DFT results

Compound & Method & Remark & log10 of the desorption rate constant in s⁻¹ at 200 °C & log10 of the desorption rate constant in s⁻¹ at 300 °C & log10 of the desorption rate constant in s⁻¹ at 400 °C \\
\hline
CH$_{3}$CH(CH$_{3}$)CH$_{3}$ on Ru(10$\bar{1}$5) & detailed balance with unit sticking on rev-vdW-DF2 & this method missed its lab check on binding energies & 8.4 & 9.7 & 10.5 \\
AlCl3 on Al/Co-terminated CoAl(110) & detailed balance with unit sticking on r2SCAN+rVV10//rev-vdW-DF2 & the same calculation in rev-vdW-DF2 missed its lab check on binding energies; some starts fell apart, so it may be short-lived; the slab's lower magnetic state isn't used & -5.1 & -1.5 & 1.1 \\
cyclo[CH(CH2CH3)CH2CH2CH2CH2] adsorbed on Si-terminated CoSi2(111) & detailed balance with unit sticking on rev-vdW-DF2 & this method missed its lab check on binding energies & 11.5 & 12.4 & 12.9 \\
HfCl$_{3}$ on Si-terminated HfSi(210) (b < c < a setting) & detailed balance with unit sticking on rev-vdW-DF2 & this method missed its lab check on binding energies & -22.4 & -15.5 & -10.6 \\
SiH2F2 adsorbed on Si-terminated PtSi(011) (axes b < a < c) & detailed balance with unit sticking on optB88-vdW//rev-vdW-DF2 & the same calculation in rev-vdW-DF2 missed its lab check on binding energies & 12.3 & 12.6 & 12.9 \\
AlI adsorbed on Al-terminated θ-CuAl2(001) & detailed balance with unit sticking on rev-vdW-DF2 & this method missed its lab check on binding energies & -3.7 & -0.3 & 2.1 \\
Al(C2H5)2Cp adsorbed on Al-terminated Al3Ta(110) & detailed balance with unit sticking on rev-vdW-DF2 & this method missed its lab check on binding energies; some starts fell apart, so it may be short-lived & 8.9 & 10.5 & 11.5 \\
Al(CH3)2Cl adsorbed on Ni(111) & detailed balance with unit sticking on rev-vdW-DF2 & this method missed its lab check on binding energies; a bond is so stretched that an adsorbate may be little more than its pieces; a pose with a barely broken bond is lower; some starts fell apart, so it may be short-lived & 1.6 & 4.3 & 6.1 \\